Simulation summary

At the DFT-PBE level, orthorhombic AlGaInP$_3$ (Imm2) (remark: without LO-TO splitting) shows a highest optical phonon frequency at Γ of 416 1/cm.